DFT results

Q: What does TM give for a neutral Zn-site vacancy (V_Zn) (5-fold site) in Y2AuZn5 intermetallic (space group P2_1/m, #11) (32-atom host supercell)?
A: The density of states within about 0.4 eV of the Fermi level is 0.562 states/eV per atom.

Q: What does hybrid DFT (HSE06) give for a neutral Nb-site vacancy (V_Nb) (site 1 of 2) in TaNb3Mo4 intermetallic (space group Pmmm, #47) (32-atom host supercell)?
A: The density of states within about 0.4 eV of the Fermi level is 0.640 states/eV per atom.

Q: What does DFT-PBEsol give for Nb substituting for In in L12 Pt3In (space group Pm-3m) (1 in 8)?
A: The density of states within about 0.4 eV of the Fermi level is 0.601 states/eV per atom.

Task: estimate the HISS result for a neutral C interstitial (C_i) in Ti4ZnN2 (titanium zinc nitride) (space group Cmcm, #63) (42-atom host supercell).
Answer: density of states within about 0.4 eV of the Fermi level 0.292 states/eV per atom

Task: estimate the DFT (LDA) result for Hf2Cu2GeSiBi2 (space group P-4m2, #115).
Answer: density of states within about 0.4 eV of the Fermi level 0.301 states/eV per atom

Task: estimate the r2SCAN+SOC result for a neutral Nb vacancy in HfTi5Nb2N8 (space group I4/mmm) (32-atom cell).
Answer: density of states within about 0.4 eV of the Fermi level 0.402 states/eV per atom

Task: estimate the DFT (r2SCAN) result for Pb substituting for Al in Hf2ZrAl (space group P4/mmm) (1 in 8).
Answer: density of states within about 0.4 eV of the Fermi level 0.815 states/eV per atom

Task: estimate the hybrid DFT (HSE06) result for Fe3O4 (iron(II,III) oxide) (space group Amm2, #38).
Answer: density of states within about 0.4 eV of the Fermi level 0.148 states/eV per atom and largest spin moment on one atom 3.970 μB
In the lab, Fe3O4 (Fd-3m) shows an ordered moment of 3.82 μB (single crystal, for Fe, 298 K, A (tetrahedral) site, 1.2% Ti, room temperature uncertain).

Q: What does optPBE-vdW give for Pd2Cu9Au3 (space group I4/mmm)?
A: The density of states within about 0.4 eV of the Fermi level is 0.297 states/eV per atom.

Q: What does DFT (r2SCAN) give for Hf3Ti3Al2 intermetallic (space group Pmmm, #47)?
A: The density of states within about 0.4 eV of the Fermi level is 0.937 states/eV per atom.

Q: What does mBEEF give for AuAg2Sn intermetallic (space group P4/mmm, #123)?
A: The density of states within about 0.4 eV of the Fermi level is 0.294 states/eV per atom.

Q: What does DFT (r2SCAN) give for Bi substituting for Ge (4-fold site) in Ba2Cu4SnGe3 (space group C222) (1 in 9)?
A: The density of states within about 0.4 eV of the Fermi level is 0.485 states/eV per atom.

Q: What does hybrid DFT (HSE06) give for neutral Ge on the Ir site (Ge_Ir) (4-fold site) in La2AgIr3Ge4 (lanthanum silver iridium germanide) (space group C222, #21) (30-atom host supercell)?
A: The density of states within about 0.4 eV of the Fermi level is 0.407 states/eV per atom.

Q: What does DFT-PBEsol give for Li substituting for Pd (site 1 of 2) in D022 NbPd3 (space group I4/mmm) (3.7% Li)?
A: The density of states within about 0.4 eV of the Fermi level is 0.507 states/eV per atom.

Q: What does DFT-PBEsol give for Pb incorporated on the Ga sublattice (Pb_Ga) in Sc2AgGa intermetallic (space group Fm-3m, #225) (sublattice concentration 1/8)?
A: The density of states within about 0.4 eV of the Fermi level is 0.827 states/eV per atom.

Q: What does hybrid DFT (HSE06) give for Ni incorporated on the Al sublattice (Ni_Al) in YScPt4Al2 intermetallic (space group P-6m2, #187) (sublattice concentration 1/8)?
A: The density of states within about 0.4 eV of the Fermi level is 0.419 states/eV per atom.

Task: estimate the r2SCAN+SOC result for Hf6VAs2 (hafnium vanadium arsenide) (space group P31m, #157).
Answer: density of states within about 0.4 eV of the Fermi level 0.710 states/eV per atom

Q: What does DFT (r2SCAN) give for TaCo2 intermetallic (space group Fd-3m, #227)?
A: The density of states within about 0.4 eV of the Fermi level is 0.995 states/eV per atom, the spin polarisation near the Fermi level is 0.40 % and the largest spin moment on one atom is 1.438 μB.

Q: What does DFT (r2SCAN) give for Y incorporated on the Sr sublattice (Y_Sr) in SrMgPt2Zn intermetallic (space group I-4m2, #119) (sublattice concentration 1/5)?
A: The density of states within about 0.4 eV of the Fermi level is 0.360 states/eV per atom.

Task: estimate the hybrid DFT (HSE06) result for neutral Al on the Zr site (Al_Zr) in Zr3Co2PdAl3 intermetallic (space group P31m, #157) (27-atom host supercell).
Answer: density of states within about 0.4 eV of the Fermi level 0.426 states/eV per atom

Task: estimate the r2SCAN+D3(BJ)-ATM+SOC result for Sb incorporated on the P sublattice (Sb_P) in V5P3 (vanadium phosphide) (space group P6_3/mcm, #193) (sublattice concentration 1/12).
Answer: density of states within about 0.4 eV of the Fermi level 0.843 states/eV per atom

Q: What does MS0 give for Rh incorporated on the Pt sublattice (Rh_Pt) (site 1 of 2) in TiPt3Te8 (titanium platinum telluride) (space group P-3m1, #164) (sublattice concentration 1/12)?
A: The density of states within about 0.4 eV of the Fermi level is 0.471 states/eV per atom.

Q: What does BEEF-vdW give for Ge incorporated on the Ga sublattice (Ge_Ga) in LaRhPdGa2 intermetallic (space group I-4m2, #119) (sublattice concentration 1/10)?
A: The density of states within about 0.4 eV of the Fermi level is 0.665 states/eV per atom.

Q: What does hybrid DFT (HSE06) give for Co incorporated on the Ni sublattice (Co_Ni) in Rh7Ni2 intermetallic (space group P-31m, #162) (sublattice concentration 1/6)?
A: The density of states within about 0.4 eV of the Fermi level is 0.722 states/eV per atom, the spin polarisation near the Fermi level is 5.96 %, the net spin moment of the cell is 13.46 μB and the largest spin moment on one atom is 2.424 μB.